First-principles data

isolated Rb⁰–I⁰ atom pair, lowest electronic state found by scalar-relativistic r2SCAN → highest occupied one-electron energy level at an internuclear separation of 0.3 Å -4.01 eV, highest occupied one-electron energy level at an internuclear separation of 0.35 Å -3.62 eV, highest occupied one-electron energy level at an internuclear separation of 0.4 Å -2.84 eV, highest occupied one-electron energy level at an internuclear separation of 0.45 Å -3.45 eV, highest occupied one-electron energy level at an internuclear separation of 0.5 Å -4.51 eV, highest occupied one-electron energy level at an internuclear separation of 0.6 Å -4.39 eV
IrCp(CO)2 adsorbed on Ir(111) by detailed balance with unit sticking on optB88-vdW//rev-vdW-DF2 (remark: the same calculation in rev-vdW-DF2 missed its lab check on binding energies) → log10(k_des/s⁻¹) at 200 °C -17.4, log10(k_des/s⁻¹) at 300 °C -11.0, log10(k_des/s⁻¹) at 400 °C -6.6
a-InGaZnO4 (cooling rate 270 K/ps), In atom (bonded to 6 O; 2.29 Å from the defect) at an O vacancy (charge +2; the missing O was bonded to 1 In, 1 Ga and 2 Zn; nearest metals Zn at 1.6 Å, In at 2.3 Å, Zn at 2.3 Å, Ga at 2.7 Å and In at 3.4 Å) by r2SCAN meta-GGA (remark: such values missed their lab check, which had only other elements; a learned potential made the glass) → C_Q(¹¹⁵In) -83 MHz, asymmetry parameter η of the electric field gradient tensor 0.77
an isolated pair of neutral Li and Ar atoms, lowest electronic state found, spin-unrestricted by scalar-relativistic r2SCAN → difference between the numbers of majority- and minority-spin electrons at 0.25 Å 1, difference between the numbers of majority- and minority-spin electrons at 0.3 Å 1, difference between the numbers of majority- and minority-spin electrons at 0.35 Å 1, difference between the numbers of majority- and minority-spin electrons at 0.4 Å 1, difference between the numbers of majority- and minority-spin electrons at 0.45 Å 1, difference between the numbers of majority- and minority-spin electrons at 0.5 Å 1
bare Mo(110) versus dried amorphous SiO2, with strained, exposed Si and 1.4 free OH per nm², initial uptake of MoCl5 after the inhibitor aniline (100 Pa; a full layer wherever it stays), precursor at 10 Pa by transition-state theory on r2SCAN+rVV10 (no better than guessing on published processes) (remark: this method missed its lab check on sticking probabilities; first steps on ideal surfaces, not a film's selectivity; one patch of a glass that a learned potential made; the limits are for a further step that takes 1 s or no time; the slab has a lower form; this approach missed its lab check on selectivity; uptake on dried SiO2 is rough) → lower limit of log10 of the uptake rate on Mo(110) over that on dried SiO2 (400 °C) -1.8, lower limit of log10 of the uptake rate on Mo(110) over that on dried SiO2 (550 °C) -2.3, upper limit of log10 of the uptake rate on Mo(110) over that on dried SiO2 (400 °C) 0.0, upper limit of log10 of the uptake rate on Mo(110) over that on dried SiO2 (550 °C) 0.0
non-crystalline In–Ga–Zn oxide with [In]:[Ga]:[Zn] = 10:1:1, O atom (bonded to 4 In; 2.99 Å from the defect) (the higher in coupling of 2 such) at interstitial H (charge -1; as H on metal; nearest metals In at 1.8 Å, In at 2.1 Å, Ga at 2.9 Å, In at 3.6 Å and In at 3.7 Å) by r2SCAN meta-GGA (remark: such values missed their lab check; a learned potential made the glass; usually not the lowest form at this charge) → ¹⁷O NMR quadrupolar coupling parameter C_Q 1.67 MHz, asymmetry parameter η of the electric field gradient tensor 0.58
breaking of the silicon-silicon bond in SiH(SiH3)2-SiH3 (a molecular model of silicon) by HF under aqueous conditions, 3 further explicit waters, etchant at 1 mol/L, an alternative to the lowest path found, associative path by r2SCAN-D4/SMD//B3LYP-D4 (remark: this method missed its lab check) → activation free energy at 25 °C (largest rise from the reactants or any earlier minimum) 120.7 kJ/mol
an N vacancy near the interface of Si3N4 on the polar faces of Al0.25Ga0.75N, 1.2 Å into the amorphous Si3N4 from interface 1, the metal face, (0001), of Al0.25Ga0.75N against Si3N4, total charge +1, reaction: the N vacancy + H2 → 2 H on its cations by HISS + transition-state theory with a kT/h prefactor (remark: one path at one site in one model; not checked against measurements) → log10 of the zero-point-energy-corrected forward reaction frequency in Hz (s⁻¹) at 125 °C 7.2, log10 of the zero-point-energy-corrected forward reaction frequency in Hz (s⁻¹) at 400 °C 9.8, log10 of the backward rate constant in s⁻¹, including ZPE correction, at 125 °C -18.2, log10 of the backward rate constant in s⁻¹, including ZPE correction, at 400 °C -5.3
amorphous Si3N4 surface with 4.3 NH2 nm⁻² and 4.3 NH nm⁻², H2O adsorbed on a full inhibitor layer of benzenethiol (bound by PhSH + NH2* → C6H5S* + NH3; 3.4 per nm²), 1.16 nm² cell, gas at 10 Pa by transition-state theory on rev-vdW-DF2//r2SCAN+rVV10 (remark: r2SCAN+rVV10 missed its lab check on layers' densities and losses; one patch of a glass that a learned potential made; the slab has a lower form) → log10(equilibrium coverage) of the molecularly adsorbed species at 250 °C, as a fraction of sites and with reactions neglected -9.5
3-atom Ir cluster on Ru(0001), with a full layer of H in fcc hollows, lowest form found, including any reaction with the surface by r2SCAN+rVV10 (remark: it reacts with the surface, and a lower structure may well be missing) → minimum Ir–Ir distance within the cluster 2.60 Å, nearest-neighbor distance to a surface H atom 1.58 Å, cluster charge by Bader (QTAIM) partitioning 0.15 e, sum of the Hirshfeld spin moments of the cluster atoms 0.0 Bohr magnetons, adhesion energy relative to the free cluster frozen in its supported geometry (positive = bound) 12.23 eV
bare (110)-oriented molybdenum surface, ordered monolayer of the carboxylic acid C5H10O2 (R-COOH → RCOO* + ½ H2, R = butyl), 4.09 molecules per nm², 2 per cell by rev-vdW-DF2 (remark: this kind of calculation missed its lab check; such changes were mostly too negative; a carboxylate has bent over, and binds through its carbon too) → work-function modification Δϕ due to the coating -0.80 eV
an O vacancy with added S near the interface of amorphous SiO2 on amorphous InGaZnO4 (model 2), 2.3 Å into the amorphous InGaZnO4 from interface 1 by HISS (remark: one site in one model; the defect moves or rebonds away from this site; an unsure charge correction; a lower structure may be missing; includes a wider rearrangement of the stack; not checked against measurements) → sulfur binding energy (positive when bound, relative to the free atom) for a charge-conserving reaction at q = +2 0.65 eV, energy released on binding a free S atom, with the Fermi level at the valence-band maximum of amorphous InGaZnO4 0.65 eV, sulfur binding energy (positive when bound, relative to the free atom) for a midgap Fermi level in amorphous InGaZnO4 0.65 eV
(100)-oriented TiO2/HfO2 superlattice in the rutile structure, 3 and 3 cation planes in turn, stress-free, space group P2, the ideal rutile cell's axes by DFT (PBEsol) (remark: the same calculation in r2SCAN+rVV10 missed its lab check; the cell is polar, so this may be a frozen ferroelectric's response; undoped rutile TiO2 comes out much too soft) → soft-mode frequency ωs in the a direction 205 cm^-1, frequency of the soft mode polarized along b 186 cm^-1, frequency of the soft mode polarized along c 267 cm^-1, fraction of the a-axis ionic permittivity due to the soft mode 0.42, fractional soft-mode contribution to ε_ion along b 0.66, relative contribution of the soft mode to the lattice dielectric constant along c 0.35
CaCu5 in P6/mmm, (11-20) top surface, current along [0001], single crystal with fully diffuse surfaces by r2SCAN + a Boltzmann size-effect model (remark: not checked against measurements; its bulk resistivity comes from a calculation that missed its lab check) → square-wire resistivity at 295 K and 5 nm linewidth 14.2 μΩ·cm, square-wire resistivity at 295 K and 10 nm linewidth 8.82 μΩ·cm, square-wire resistivity at 295 K and 20 nm linewidth 6.19 μΩ·cm
Pca2₁ ZrO2, (011) film at -2% biaxial strain, single domain, axis 1 the long one and 3 along the polarization as counted from fluorite by DFT (PBEsol) (remark: not checked against measurements) → piezoelectric coefficient e33 -1.72 C/m², piezoelectric coefficient e31 -0.95 C/m², piezoelectric coefficient e32 -1.62 C/m², piezoelectric coefficient e15 -0.08 C/m², piezoelectric coefficient e24 0.91 C/m²
benzotriazole adsorbed on bare NiAl(110), coverage 1.08 per nm², intact by r2SCAN+rVV10 (remark: this method missed its lab check) → binding energy to the surface (negative if bound) -1.17 eV
clean (100) surface of TiN, (cyclopentadienyl)indium adsorbed, 1.16 nm² cell by r2SCAN+rVV10 (remark: not checked against measurements; its electronic state is in doubt) → energy change on adsorption of the intact molecule (negative if bound) -0.78 eV
Pca2₁ ZrO2 with 6.25% Yb on cation sites, compensated by vacancies on 1.56% of O sites, stress-free, one quasi-random Zr30Yb2O63 cell, uniform polarization reversal with the polar and spacer layers swapping roles by DFT-LDA (remark: the same calculation in r2SCAN+rVV10 missed its lab check; real films switch at far lower fields) → intrinsic coercive field from max. dE/dP along the path, forward switching 9.3 MV/cm, intrinsic coercive field from the maximum slope of the switching path, backward 7.9 MV/cm
an isolated pair of neutral Cl and Se atoms, lowest electronic state found, relative to the separate atoms by scalar-relativistic ωB97M-V (remark: not checked against measurements) → interaction energy ΔE_int at 1.1 Å 67.93 eV, interaction energy ΔE_int at 1.2 Å 42.89 eV, interaction energy ΔE_int at 1.3 Å 26.14 eV, interaction energy ΔE_int at 1.4 Å 15.12 eV, interaction energy ΔE_int at 1.5 Å 7.988 eV, interaction energy ΔE_int at 1.6 Å 3.431 eV
SiF2CH3(ads) → CH3(ads) + SiF2(ads) on TaSi2(10-12) with Si termination by r2SCAN+rVV10//rev-vdW-DF2 (remark: not checked against measurements) → reaction energy relative to isolated adsorbed species, without coadsorbate interactions 0.12 eV
distorted rutile MoO2 by optB88-vdW//rev-vdW-DF2 (remark: not checked against measurements) → heat of formation -2.19 eV atom⁻¹; vs expt.: formation enthalpy = -590 kJ/mol (monoclinic, 298 K)
HfO2 in P21/c, baddeleyite structure, axes a < b < c, β = 100° by r2SCAN meta-GGA → unit-cell parameter a 5.109 Å, lattice parameter b 5.180 Å, c 5.281 Å, unit-cell angle β 99.51 °
threefold-coordinated N with a dangling bond (bonded to three Ga) near SiO2/GaN interfaces on polar GaN faces, 0.9 Å into the GaN from interface 2, the N face, (000-1), of GaN against SiO2, total charge 0, reaction: N• + H2 → N-H + H by r2SCAN meta-GGA (remark: one path at one site in one model; a higher saddle may be missing; not checked against measurements) → TS energy referenced to the separated reactants, neutral dangling bond and gas-phase H2 1.10 eV
an isolated pair of neutral Ti and Sr atoms, lowest electronic state found by scalar-relativistic r2SCAN → gap from the lowest to the next electron configuration found with the atoms 0.25 Å apart 0.15 eV, gap from the lowest to the next electron configuration found with the atoms 0.3 Å apart 0.43 eV, gap from the lowest to the next electron configuration found with the atoms 0.35 Å apart 0.06 eV, gap from the lowest to the next electron configuration found with the atoms 0.4 Å apart 0.14 eV, gap from the lowest to the next electron configuration found with the atoms 0.45 Å apart 0.34 eV, gap from the lowest to the next electron configuration found with the atoms 0.5 Å apart 0.74 eV